First-principles data

Crystal & Space group & System & Functional & Theoretical largest gap near E$_{F}$ [eV] & Theoretical gap between the highest occupied and lowest unoccupied levels [eV] \\
\hline
monoclinic GeN$_{8}$Si$_{5}$ & Pm, no. 6 & neutral N vacancy (site 5 of 8), calculated in a cell of 28 atoms & DFT-PBEsol & 1.334 & 0.000 \\
cubic Al$_{3}$InSb$_{4}$ & P$\bar{4}$3m, no. 215 & - & WC & 0.790 & 0.790 \\
orthorhombic CuLiO & Cmme, no. 67 & - & B3LYP & 2.893 & 2.893 \\
Cd2Zn2SSe3 & Pm & - & HSE06@PBE & 1.802 & 1.802 \\